{"formula": "clean α-Al2O3(0001)", "case": "surface Al atom (bonded to 3 O, and to O of the adsorbate; 0.3 Å above the adsorbate-free surface's top heavy atom; one of 2 alike) beside intact adsorbed CoCp(CO)2, adsorbed at a surface density of 0.73 × 10¹⁴ per cm²", "xc": "PBEsol ΔSCF on r2SCAN+rVV10 geometries", "remark": "its lab check passed, but had no case like this", "core-level Al 2p3/2 binding-energy shift (relative to the substrate's own line) [eV]": 0.16}